Computed values

formula; case; theory; remark; energy of segregation from the most favorable bulk Mo site (negative for exothermic segregation) [eV]
interstitial carbon in the asymmetric Σ75 52.2° grain boundary (3 -4 0)/(2 -11 10) of body-centred cubic molybdenum; site ranked 102 of 140 from the most stable by a learned potential, 0.67 solute atoms per nm²; RPBE; not checked against measurements; -0.42